Computed values

AtH4N (space group No. 44) (-1% isotropic strain within the (001) plane) was studied in N12, where its strain energy E_s equals 0.308 meV per atom and its average in-plane stress (σ_xx + σ_yy)/2 (tensile > 0) equals -0.181 GPa.

Al2B2GaN5 (space group No. 8) (+1.8% [001]/[010] shear strain) was studied in PBEsol, where its strain energy E_s equals 1.574 meV per atom and its shear stress σ_s equals 3.241 GPa.

Within optPBE-vdW, Ca2InSbO6 (space group C2/m) (-0.8% biaxial strain in the (100) plane) is found to have a strain energy E_s of 1.575 meV per atom and an average in-plane stress (σ_xx + σ_yy)/2 (tensile > 0) of -2.216 GPa.

Within CHGNet 0.3.0 (machine-learned potential), geikielite (MgTiO3) (space group R-3) (-2.4% uniaxial strain along [1-100]) is found to have a strain energy E_s of 3.448 meV per atom and an axial stress under uniaxial loading (tensile positive) of -4.390 GPa.

AlAsInP (space group No. 160) (-0.5% isotropic strain within the (0001) plane) was studied in N12, where its strain energy E_s equals 0.626 meV per atom and its average in-plane stress (σ_xx + σ_yy)/2 (tensile > 0) equals -0.800 GPa.

Within GFN1-xTB (tight binding), SiSn (space group P3m1) (+2.4% biaxial strain in the (10-10) plane, other dimensions held) is found to have a strain energy E_s of 11.26 meV per atom and an average in-plane stress (σ_xx + σ_yy)/2 (tensile > 0) of 2.696 GPa.

brownmillerite barium indate ((001) plane strained biaxially by +2%, remaining dimensions unchanged) was studied in r2SCAN, where its strain energy E_s equals 9.875 meV per atom and its average in-plane stress (σ_xx + σ_yy)/2 (tensile > 0) equals 4.423 GPa.

Within r2SCAN+D3(BJ)+SOC, AlCu2ScSe4 (space group No. 121) (+1.5% isotropic strain within the (001) plane) is found to have a strain energy E_s of 2.203 meV per atom and an average in-plane stress (σ_xx + σ_yy)/2 (tensile > 0) of 1.041 GPa.

3R-molybdenum ditelluride ((0001) plane strained biaxially by +3%, remaining dimensions unchanged) was studied in LDA, where its strain energy E_s equals 21.72 meV per atom and its average in-plane stress (σ_xx + σ_yy)/2 (tensile > 0) equals 4.604 GPa.

rock-salt PbSe (space group Fm-3m) (+1.2% biaxial strain in the (110) plane) was studied in vdW-DF2, where its strain energy E_s equals 2.190 meV per atom and its average in-plane stress (σ_xx + σ_yy)/2 (tensile > 0) equals 0.887 GPa.

Within HSE06, In3Pd2 (space group No. 164) (+2.4% strain along the [0001] axis, no transverse cell relaxation) (remark: doubtful) is found to have a strain energy E_s of 6.825 meV per atom.

zincblende zinc selenide (uniaxial strain ε = +1.5% along [111]) was studied in PET-MAD-S 1.6 (machine-learned potential), where its strain energy E_s equals 1.360 meV per atom and its axial stress under uniaxial loading (tensile positive) equals 1.379 GPa.

Na2ThAs2 (space group P-3m1) (+2.4% biaxial strain in the (11-20) plane, other dimensions held) was studied in r2SCAN+SOC, where its strain energy E_s equals 9.448 meV per atom and its average in-plane stress (σ_xx + σ_yy)/2 (tensile > 0) equals 2.237 GPa.

Within rigid-ion Morse (force field), rutile GeO2 (space group P42/mnm) (+2% biaxial strain in the (110) plane) is found to have a strain energy E_s of 14.06 meV per atom and an average in-plane stress (σ_xx + σ_yy)/2 (tensile > 0) of 11.56 GPa.

Within PET-OMAD-S (machine-learned potential), HfNiP (space group P-6m2) (-1.2% biaxial strain in the (0001) plane) is found to have a strain energy E_s of 5.619 meV per atom and an average in-plane stress (σ_xx + σ_yy)/2 (tensile > 0) of -5.323 GPa.

Cu2In2S3Te (space group No. 5) (+2.4% [100]/[010] shear strain) was studied in PET-MAD-S 1.6+D3(BJ) (machine-learned potential), where its strain energy E_s equals 1.475 meV per atom and its shear stress σ_s equals 0.836 GPa.